Simulation summary

When the band of the bend of SiH bonded to two Si (the higher in wavenumber of 2 such; one mode per cell) at the reacting site after the step H* + H* → H2(g) (with both atoms from the first of two neighbouring top atoms that aren't dimerised (SiH-H and SiH-H); each site atom also has an outer H) on H-terminated Si(001)-(2×1) (cell area 2.4 nm²) is calculated with GGA-PBEsol (remark: not checked against measurements; the product may have lower forms; rough, from few k-points), the infrared intensity (per cell, summed over both in-plane directions) is 740 km/mol.
We ran rev-vdW-DF2 on the band of the umbrella of SiH3 bonded to O (one mode per cell) at the reacting site before the step O-SiH3* + H2O → O-SiH2(OH)* + H2 (earlier: SiH3(NiPr2) binds at O-H and loses NiPr2 as HNiPr2) on (101) surface of α-cristobalite SiO2 with 4.9 Q³ silanols/nm² (cell area 1.6 nm²) (remark: not checked against measurements) and found that its infrared intensity (per cell, field normal to the surface) is 190 km/mol.